Computed values

monoclinic BaPtAuBi2 [P21/m, no. 11] / PBEsol / frequency of the lowest Γ-point optical mode (negative values denote imaginary frequencies) 27.54 1/cm
PdSnSe3 [P21/m] / rVV10 / frequency of the lowest Γ-point optical mode (negative values denote imaginary frequencies) 44.55 1/cm
IrRh3Cu3 [P63/m] / PBEsol / frequency of the lowest Γ-point optical mode (negative values denote imaginary frequencies) 112.0 1/cm
monoclinic InGa2Al3P6 [C2, no. 5] / PBEsol / frequency of the lowest Γ-point optical mode (negative values denote imaginary frequencies) 83.45 1/cm
cubic LiNbIrAl [F-43m, no. 216] / PBEsol / frequency of the lowest Γ-point optical mode (negative values denote imaginary frequencies) 197.4 1/cm
orthorhombic Pd3Ag2Sn [Cmmm, no. 65] / PET-OMat-S (machine-learned potential) / frequency of the lowest Γ-point optical mode (negative values denote imaginary frequencies) 82.00 1/cm
tetragonal Ru3GeSi2 [P4/mmm, no. 123] / PET-MAD-S 1.6 (machine-learned potential) / frequency of the lowest Γ-point optical mode (negative values denote imaginary frequencies) 88.84 1/cm
rhombohedral Ag2GaAl4 [R-3m, no. 166] / PBEsol / frequency of the lowest Γ-point optical mode (negative values denote imaginary frequencies) 55.34 1/cm
monoclinic PbSnSSe [Cm, no. 8] / PET-OMat-S (machine-learned potential) / frequency of the lowest Γ-point optical mode (negative values denote imaginary frequencies) 32.66 1/cm
monoclinic CoPdNi3 [Cm, no. 8] / PET-OMat-S (machine-learned potential) / frequency of the lowest Γ-point optical mode (negative values denote imaginary frequencies) 132.0 1/cm
trigonal Mn2Ga2Se5 [P-3m1, no. 164] / rVV10 (remark: not the ground state) / frequency of the lowest Γ-point optical mode (negative values denote imaginary frequencies) 28.56 1/cm
tetragonal CrCo4 [I4/m, no. 87] / SevenNet-0 (machine-learned potential) / frequency of the lowest Γ-point optical mode (negative values denote imaginary frequencies) 123.6 1/cm
rhombohedral CoPt2Pd [R-3m, no. 166] / EAM (force field) / frequency of the lowest Γ-point optical mode (negative values denote imaginary frequencies) 53.99 1/cm
rhombohedral Mn3Fe2Co2 [R-3m, no. 166] / PBEsol / frequency of the lowest Γ-point optical mode (negative values denote imaginary frequencies) 88.06 1/cm
hexagonal Mg2Ni3In [P63/mmc, no. 194] / MACE-MPA-0 (machine-learned potential) / frequency of the lowest Γ-point optical mode (negative values denote imaginary frequencies) 65.26 1/cm
rhombohedral GdCuO2 [R-3m, no. 166] / PBEsol / frequency of the lowest Γ-point optical mode (negative values denote imaginary frequencies) 110.9 1/cm
monoclinic Sc2Pd2Ge [C2/c, no. 15] / PBEsol / frequency of the lowest Γ-point optical mode (negative values denote imaginary frequencies) 84.21 1/cm
orthorhombic Cu7Zn2Ga2 [Imm2, no. 44] / PBEsol / frequency of the lowest Γ-point optical mode (negative values denote imaginary frequencies) -34.93 1/cm
tetragonal Mg2Ir2Si [P4/mbm, no. 127] / MACE-MPA-0 (machine-learned potential) / frequency of the lowest Γ-point optical mode (negative values denote imaginary frequencies) -32.81 1/cm
tetragonal AgBSe2 [I-42d, no. 122] / PBEsol / frequency of the lowest Γ-point optical mode (negative values denote imaginary frequencies) 22.42 1/cm
In2Ga2Se3Te [Pm] / PET-OMAD-S+D3(BJ) (machine-learned potential) / frequency of the lowest Γ-point optical mode (negative values denote imaginary frequencies) 22.01 1/cm
monoclinic Cs2TiF4Cl2 [C2/m, no. 12] / PBEsol / frequency of the lowest Γ-point optical mode (negative values denote imaginary frequencies) 44.76 1/cm
tetragonal Ag3Te2 [P-421m, no. 113] / PET-OMAD-S (machine-learned potential) / frequency of the lowest Γ-point optical mode (negative values denote imaginary frequencies) 42.90 1/cm
monoclinic MgLu2TiO6 [P21/c, no. 14] / PBEsol / frequency of the lowest Γ-point optical mode (negative values denote imaginary frequencies) 72.01 1/cm